Computed values

When the point defect Pt_Si^0 in PtSiSb (space group Pbca, No. 61) (24-atom supercell, elemental reference states) is calculated with PBEsol, the formation energy is 2.09 eV.
We ran PBEsol on Ti substituting for V (14-fold site) in V2Ru3Fe3 (space group R3m) (1 in 8) and found that its density of states within about 0.4 eV of the Fermi level is 0.822 states/eV per atom, its spin polarisation near the Fermi level is -2.31 %, its net spin moment of the cell is 35.68 μB and its largest spin moment on one atom is 2.923 μB.